DFT results

## Mg3RhAg2, (101) film, about 9 Å thick (on the ordered crystal's own axes)
DFT (PBEsol) results
remark: doubtful
mean density of states in a window of roughly ±0.2 eV centred on E_F: 0.373 states/eV per atom

## AuBi (P63/mmc)
HSEsol results
mean density of states in a window of roughly ±0.2 eV centred on E_F: 0.335 states/eV per atom
average v_F: 10.98 10⁵ m/s

## AgTlO2(10-10) (R-3m), thickness t = 9.9 Å
HSE06 hybrid DFT results
mean density of states in a window of roughly ±0.2 eV centred on E_F: 0.387 states/eV per atom

## RuNbO4(100) (P-421m), thickness t = 7.2 Å
HSE06 hybrid DFT results
mean density of states in a window of roughly ±0.2 eV centred on E_F: 0.316 states/eV per atom

## Ti5In4(110) (I4/mmm), thickness t = 14.3 Å
DFT-LDA results
mean density of states in a window of roughly ±0.2 eV centred on E_F: 1.141 states/eV per atom

## Sr2PdIn2 (C2/m), (010) surface, 8.8 Å film
HSE06 hybrid DFT results
mean density of states in a window of roughly ±0.2 eV centred on E_F: 0.529 states/eV per atom

## Hf2TaAu (P4/mmm)
HSE06 hybrid DFT results
mean density of states in a window of roughly ±0.2 eV centred on E_F: 0.667 states/eV per atom
average v_F: 4.835 10⁵ m/s

## YIrBi (P-62m), (10-10) surface, 6.6 Å film
HSE06 hybrid DFT results
mean density of states in a window of roughly ±0.2 eV centred on E_F: 0.465 states/eV per atom

## SrCa2Ir(001) (Cmcm), thickness t = 18.4 Å
DFT-LDA results
mean density of states in a window of roughly ±0.2 eV centred on E_F: 0.502 states/eV per atom

## Mg5TiIr6(001) (Immm), thickness t = 13.0 Å
DFT (PBEsol) results
mean density of states in a window of roughly ±0.2 eV centred on E_F: 0.548 states/eV per atom

## Zr2Ni4ZnAl (P-3m1), (10-10) surface, 14.1 Å film
r2SCAN meta-GGA results
mean density of states in a window of roughly ±0.2 eV centred on E_F: 0.611 states/eV per atom

## Pt2CuIn4(11-20) (R-3m), thickness t = 8.6 Å
DFT-LDA results
mean density of states in a window of roughly ±0.2 eV centred on E_F: 0.431 states/eV per atom

## Hf4NiGe (I422)
r2SCAN-L results
mean density of states in a window of roughly ±0.2 eV centred on E_F: 1.155 states/eV per atom

## CaZn2GaAl (Imm2)
optB86b-vdW results
mean density of states in a window of roughly ±0.2 eV centred on E_F: 0.358 states/eV per atom

## Mg2Si (P-62m)
r2SCAN meta-GGA results
mean density of states in a window of roughly ±0.2 eV centred on E_F: 0.188 states/eV per atom

## UPtSn (P-62m)
mBEEF results
mean density of states in a window of roughly ±0.2 eV centred on E_F: 0.834 states/eV per atom
spin polarization P close to the Fermi level: 54.29 %
largest on-site spin moment: 2.616 μB

## Ni2CuAl2(11-20) (R3m), thickness t = 6.7 Å
DFT-LDA results
mean density of states in a window of roughly ±0.2 eV centred on E_F: 0.655 states/eV per atom

## Au2Sn(101) (I4/mmm), thickness t = 6.8 Å
DFT (PBEsol) results
mean density of states in a window of roughly ±0.2 eV centred on E_F: 0.359 states/eV per atom

## Sc2ZrN3 (P-3m1), (11-20) surface, 9.5 Å film
DFT (PBEsol) results
mean density of states in a window of roughly ±0.2 eV centred on E_F: 0.277 states/eV per atom

## PdAuAgIn(100) (I-4m2), thickness t = 4.2 Å
DFT (PBEsol) results
mean density of states in a window of roughly ±0.2 eV centred on E_F: 0.390 states/eV per atom

## Y3NiCu2Al3(10-10) (P-62m), thickness t = 6.0 Å
r2SCAN meta-GGA results
remark: doubtful
mean density of states in a window of roughly ±0.2 eV centred on E_F: 0.894 states/eV per atom

## La3Zn2 (I4/mmm), (101) surface, 7.3 Å film
DFT-LDA results
mean density of states in a window of roughly ±0.2 eV centred on E_F: 1.093 states/eV per atom

## Mg6IrPd2(10-10) (P-3m1), thickness t = 7.9 Å
SCAN+rVV10 results
remark: doubtful
mean density of states in a window of roughly ±0.2 eV centred on E_F: 0.394 states/eV per atom

## V4ZnAlC2(11-20) (P-6m2), thickness t = 4.3 Å
r2SCAN+D3(BJ) results
mean density of states in a window of roughly ±0.2 eV centred on E_F: 0.542 states/eV per atom

## YHfIr2(110) (P4/mmm), thickness t = 9.1 Å
DFT-LDA results
mean density of states in a window of roughly ±0.2 eV centred on E_F: 0.629 states/eV per atom

## CoPt2Ni(100) (I4/mmm), thickness t = 7.5 Å
HSE06 hybrid DFT results
remark: doubtful: the cells may be in different spin or electronic states, so their differences needn't come from the stated change
mean density of states in a window of roughly ±0.2 eV centred on E_F: 0.296 states/eV per atom
spin polarization P close to the Fermi level: -32.06 %
largest on-site spin moment: 2.519 μB

## RuCuAl4(101) (P4/nbm), thickness t = 11.7 Å
v2-sregTM results
mean density of states in a window of roughly ±0.2 eV centred on E_F: 0.433 states/eV per atom

## BaPtNiAl5 (Imm2), (100) surface, 10.3 Å film
r2SCAN meta-GGA results
mean density of states in a window of roughly ±0.2 eV centred on E_F: 0.523 states/eV per atom

## RuNi3Cu2 (P3m1)
r2SCAN meta-GGA results
mean density of states in a window of roughly ±0.2 eV centred on E_F: 0.956 states/eV per atom
spin polarization P close to the Fermi level: -39.05 %
largest on-site spin moment: 0.825 μB

## La2Ni2Ga (P4/mbm)
DFT-LDA results
mean density of states in a window of roughly ±0.2 eV centred on E_F: 0.676 states/eV per atom

## MnAl (I41/amd), (101) surface, 9.9 Å film
r2SCAN meta-GGA results
mean density of states in a window of roughly ±0.2 eV centred on E_F: 0.487 states/eV per atom
spin polarization P close to the Fermi level: -29.68 %
largest on-site spin moment: 3.799 μB

## ZrPd2Au(100) (I4/mmm), thickness t = 6.0 Å
HSE06 hybrid DFT results
mean density of states in a window of roughly ±0.2 eV centred on E_F: 0.621 states/eV per atom